1. 4H-SiC [P63mc], Al on Si's site next to Al on Si's site, 4H polytype, charge -1, spin 1/2, on the hexagonal site of Si and the hexagonal site of Si, about Cs symmetry, nucleus: C with 2 Si at 1.83 to 1.84 Å and 2 Al at 2.00 Å, with the most spin: DD-PBE0 on HSE06 geometries A$_{iso}$(¹³C) 20.1 MHz, axial component b of the carbon-13 hyperfine tensor (A∥ = a + 2b) 31.2 MHz, atomic spin population (Voronoi partitioning) 0.316 electrons
2. gas-phase dissociation Zr(NMe2)3⁺ → Zr(NMe2)2 + NMe2⁺ (rearranged): ωB97M-V//ωB97X-D3(BJ) (remark: not checked against measurements; a ground state's spin is unsure; spin-contaminated) ΔE$_{diss}$(0 K) 4.43 eV
3. MgF2(110), reaction Mg(THF)2* + 2 F* → Mg vacancy + MgF2(THF)2(g) at a top Mg atom (originally bonded to 5 F), 1.58 nm² cell: RPBE//r²SCAN+rVV10 (remark: not checked against measurements; a state may be metastable) energy required for desorption of the etch product 2.27 eV
4. transition state of the gas-phase protolysis Mo(CH2CHCH2)Cp(CO)2 + HBr → MoCpBr(CO)2 + CH3CHCH2, singlet PES: ωB97X-D3(BJ) forming H–C bond length 1.36 Å, Mayer bond index for the forming H-C bond 0.41
5. antiparallel bilayer of H-WTe2 on SnS2 in AbC CbC stacking, atomic planes listed from the bottom, A/B/C for anions, layers strained to share one in-plane unit cell: HSE06-D3(BJ) on r²SCAN+rVV10 geometries (remark: not checked against measurements; rough, as the gap is nearly or fully closed) ΔV (top vacuum − bottom vacuum) 0.3 mV
6. alpha-quartz germanium dioxide, Si-Hf pair (Si$_\text{Ge}$–Hf$_\text{Ge}$), charge 0, C1 symmetry, local vibrational mode: the 4th highest of 9, mostly of atoms other than the defect's Si: r²SCAN (remark: its lab check passed, but had no case like this; may lie within the host's longitudinal optical band) harmonic wavenumber ν̃ 999 1/cm
7. hydroxylated α-Al$_2$O$_3$(1-102) with terminal and bridging OH densities of 4.1 and 4.1 nm⁻², band of the O-H stretch of hydrogen-bonded OH bonded to three Al (4 modes per cell) at the reacting site before the step O-H* + HfCl4 → O-HfCl3* + HCl, computational cell 1.2 nm² in area: PBEsol ⟨d⟩ of the stretching bonds 1.053 Å
8. the reaction SiH2Cl2* → SiH2Cl* + Cl* on Co/Si-terminated CoSi(100) precovered with 3.2 Me-amd per nm², 1.56 nm² cell, Me-amd: N,N'-dimethylacetamidinate: rev-vdW-DF2 (remark: this method missed its lab check on clean surfaces' barriers; it may split as it lands; the layer has a lower arrangement that the search missed) intrinsic activation energy of the surface step, from the adsorbed reactant 0.37 eV
9. rhombohedral lanthanum aluminate [R-3c, no. 167], H-Ca pair (H$_\text{i}$–Ca$_\text{La}$), charge 0, C1 symmetry, local vibrational mode: the highest of 3, mainly a stretch of O-H: RPBE at r²SCAN's lattice (remark: rough, as the stretch pulls hard on its neighbours) harmonic wavenumber ν̃ 3174 1/cm
10. a-In-Ga-O (cation ratio In:Ga = 1:5), O atom (bonded to 1 In and 3 Ga; 2.70 Å from the defect) at interstitial H (charge +1; as a hydroxyl; nearest metals Ga at 2.5 Å, In at 2.6 Å, Ga at 2.6 Å, In at 2.6 Å and Ga at 2.7 Å): HSE06 on r²SCAN geometries (remark: such values missed their lab check; a learned potential made the glass) nuclear quadrupole coupling constant C_Q of ¹⁷O 3.22 MHz
11. bare Ir(111), band of the symmetric C-H stretch of CH2 bonded to C and Ir (mixed with the antisymmetric C-H stretch of CH3 bonded to C; one mode per cell) at the reacting site before the step ZnEt* → Zn* + Et* (earlier: ZnEt2 dissociates at its bond to Et), 1.0 nm² cell: r²SCAN+rVV10 ⟨d⟩ of the stretching bonds 1.095 Å
12. zircon-type ZrSiO$_4$, O-site N (N$_\text{O}$): HSE06 closest nitrogen–oxygen distance, charge state +5 1.15 Å, N off-site displacement, q = +5 1.65 Å, closest nitrogen–oxygen distance, charge state +4 1.15 Å, N off-site displacement, q = +4 1.26 Å, closest nitrogen–silicon distance, charge state 0 1.71 Å, N off-site displacement, q = 0 0.01 Å
13. bare β-Si3N4(0001), C atom (in C11H22HfN3; bonded to H, 2 C and Hf; one of 4 alike) of reacted HfCp(NMe2)3 (split into C11H22HfN3 (on N and Si) and H (on N)), coverage 0.67 per nm²: HSE06 ΔSCF on r²SCAN+rVV10 geometries (remark: its lab check passed, but had no case like this; the surface is metastable, as it has a lower form; other products may be lower) C 1s binding energy (referenced to the vacuum level of the adsorbate-free surface, calibrated to one measured line) 290.36 eV
14. zirconium diboride [P6/mmm, no. 191], Cl hopping between interstitial positions, at the top of the highest barrier on the 3D diffusion pathway, 2 B neighboring Cl: r²SCAN partial charge on chlorine from Bader analysis -1.21 e, Cl Bader volume 13.1 Å^3
15. germanium, substitutional I impurity (I$_\text{Ge}$): HSE06 closest iodine–germanium distance, charge state -1 2.70 Å, I off-site displacement, q = -1 1.03 Å
16. reaction SiCH3* + H* → CH4* + Si* on Si/Ti-terminated Ti5Si3(0001): harmonic transition-state theory on rev-vdW-DF2 (remark: this method missed its lab check on barriers; the program warned about an electronic state; a stray imaginary mode, so a lower structure may lie near; a lower path, on which other bonds change too, may exist; a much lower path may exist) log10(k$_f$/s⁻¹) at 200 °C, per site at unit coverages -26.6, log10(k$_f$/s⁻¹) at 300 °C, per site at unit coverages -19.4, log10(k$_f$/s⁻¹) at 400 °C, per site at unit coverages -14.3, log10 of the reverse rate constant in s⁻¹ at 300 °C, per site at unit coverages -9.0
17. monoclinic hafnium oxide [P2$_1$/c, no. 14], Y-Sn pair (Y$_\text{Hf}$–Sn$_\text{Hf}$), charge +1, spin 1, about C1 symmetry, nucleus: Y with 7 O at 2.20 to 2.38 Å, part of the defect, 2.25 Å from the atom with the most spin: r²SCAN on HSE06 geometries atomic spin population (Voronoi partitioning) 0.003 electrons
18. Ge(GeH$_3$)$_3$-GeH$_3$ as a germanium cluster model, Ge-Ge bond oxidized by H$_2$O$_2$(aq) with NH$_3$(aq), +3 explicit H2O, [preassociated etchant] = 1 M, one-step oxidation: r²SCAN-D4/SMD//B3LYP-D4 (remark: this method missed its lab check; the change with temperature is unreliable; ωB97M-V's barriers for Ge and SiGe are far above those from measured etch rates) log10 k (Eyring, per bond, k in s⁻¹, 80 °C, 1 M preassociated etchant) -2.3
19. aqueous conversion of [Fe(NH2OH)2(H2O)4]²⁺ (octahedral, quintet, ligand bound by 1 O on N and 1 amine N, protonated at O on N and amine N) to [Fe(NH2OH)2(H2O)4]²⁺ (octahedral, quintet, ligand bound by 2 O on N, protonated at amine N ×2), ligand, in any protonation state: hydroxylamine: LC-ωPBE-D3(BJ)/SMD//B3LYP-D4 with no outer waters (remark: not checked against measurements) ΔG° at 25 °C 15.2 kJ/mol
20. reaction SiH$_2$CH$_3$* → CH$_3$* + SiH$_2$* on Si/Ti-terminated C54-TiSi$_2$(131) (axes a < b < c): harmonic transition-state theory on rev-vdW-DF2 (remark: this method missed its lab check on barriers; the saddle has no imaginary mode on a rigid slab) log10(k$_1$/s⁻¹), forward step, T = 200 °C 7.4, log10(k$_1$/s⁻¹), forward step, T = 300 °C 8.4, log10(k$_1$/s⁻¹), forward step, T = 400 °C 9.0, log10 of the reverse rate constant in s⁻¹ at 300 °C, per site at unit coverages 9.8
21. AlOs [Pm-3m, no. 221], Be in solid solution, chemical potentials bounded by the elemental phases or spontaneous vacancy formation, competing compounds not considered: optB86b-vdW on r²SCAN geometries (remark: the same calculation in r2SCAN missed its lab check; this route is in doubt) equilibrium E$_a$ for Os-vacancy-assisted diffusion from the ground-state site, Os-rich 4.23 eV, Q (V_Al mechanism, equilibrium, Os-rich, from the most stable site) 5.59 eV, Q (V_Os mechanism, equilibrium, Al-rich, from the most stable site) 3.09 eV, equilibrium E$_a$ for Al-vacancy-assisted diffusion from the ground-state site, Al-rich 7.40 eV
22. 2H-MoS$_2$ (P63/mmc) doped on the S site to Cl/(Cl + S) = 6.25% (2.3×10²¹ cm⁻³), bulk layered crystal, periodic neutral dopants, undoped r2SCAN+rVV10 lattice, site symmetry 3m, no SOC: LAK on r²SCAN+rVV10 geometries (remark: not checked against measurements) computed energy gap of the pure host crystal 1.080 eV
23. amorphous In-Ga-Zn oxide (In:Ga:Zn = 3:2:1), O atom (bonded to 3 In and 1 Ga at 1.88 to 2.53 Å), defect-free, quenched sample 4: HSE06 on r²SCAN geometries (remark: such values missed their lab check; a learned potential made the glass) nuclear quadrupole coupling constant C_Q of ¹⁷O 2.09 MHz
24. Si dangling bond backed by two Si and one Ge near the SiO$_2$/Si$_{0.5}$Ge$_{0.5}$(001) interface, with the Si$_{0.5}$Ge$_{0.5}$ strained to Si, 0.8 Å into the Si0.5Ge0.5 from interface 2, total charge 0, reaction: Si-H + HF → Si-F + H2: r²SCAN (remark: one path at one site in one model; not checked against measurements) barrier height for the reverse reaction 1.74 eV
25. metal-insulator-metal structure with Pt(111) electrodes and an amorphous HfO$_2$ dielectric, Hf atom (bonded to 5 O at 2.03 to 2.12 Å and 2 Pt at 2.95 to 3.15 Å; 4.2 Å from the defect's centre; 2.7 Å into the amorphous HfO2 from the electrode's outer plane) at H on O's site (1.9 Å into the amorphous HfO2 from the electrode's outer plane) in a stack: LAK ΔSCF on r²SCAN geometries (remark: atoms' shifts narrowly missed their lab check; one small model of the interface; the stack has a lower, rebuilt form; includes a wider rearrangement of the stack; atoms move off their sites; the oxide's binding energies are probably too high) Hf 4f BE shift vs. HfF$_4$(g) (solid from E$_F$, gas from E$_{vac}$) -9.50 eV
26. GaSb:Si (F-43m, N_Si = 5.5×10²⁰ cm⁻³, 3.12% of Ga sites), neutral dopants in a periodic supercell, undoped r2SCAN+rVV10 lattice parameters: r²SCAN (remark: not checked against measurements) shift of the Fermi level relative to the conduction band edge due to spin-orbit coupling (rigid-band undoped host, same electron count) -0.003 eV
27. N_O near the interface of the SiO$_2$-capped polar faces of GaN, 1.3 Å into amorphous SiO$_2$ from interface 1 (Ga face, (0001), of GaN), site bonded to 1 Ga + 1 Si: HISS (remark: one site in one model; the same calculation in HSE06 missed its lab check) ε(0/-1) − E$_{VBM}$, GaN 2.72 eV
28. A-lanthanum oxide, Ge-F pair (Ge$_\text{La}$–F$_\text{O}$), charge -1, spin 1/2, on the O site with 4 La at a mean 2.39 Å, about C1 symmetry, nucleus: La with 7 O at 2.34 to 3.10 Å, 3.72 Å from the atom with the most spin: r²SCAN on HSE06 geometries (remark: this charge is never the stable one; the isotropic part lacks core polarization) A$_{iso}$(¹³⁹La) 10.3 MHz, ¹³⁹La dipolar hyperfine term A$_{dip}$ (A∥ = A$_{iso}$ + 2A_dip) 3.52 MHz
29. the gas-phase protolysis InF3 + H2O2 → In(OOH)F2 + HF: PBE0-D3(BJ)//ωB97X-D3(BJ) 298 K reaction enthalpy 24.7 kJ/mol
30. a-HfOF$_2$, reaction Hf* + 4 F* + 2 Ga(NMe2)3(g) → Hf vacancy + HfF2(NMe2)2(g) + 2 GaF(NMe2)2(g) at a top Hf atom (originally bonded to 6 F), periodic surface cell, 1.39 nm² in area: RPBE//r²SCAN+rVV10 (remark: r2SCAN+rVV10 missed its lab check on which materials etch; one site of one small amorphous model) ΔE$_{overall}$ per atom removed 1.38 eV
31. gaseous SeCl(NEt2)⁺, doublet, cation of: chloro(diethylamido)selenium: ωB97X-D3(BJ) (remark: the ion is at best metastable) vibrational zero-point energy 3.857 eV
32. CCH$_2$NH$_2$* dissociation to CCHNH$_2$* + H* on the CoSi$_2$(110) surface exposing both Co and Si: r²SCAN+rVV10//rev-vdW-DF2 (remark: the same calculation in rev-vdW-DF2 missed its lab check) intrinsic activation energy of the surface step, from the adsorbed reactant 0.97 eV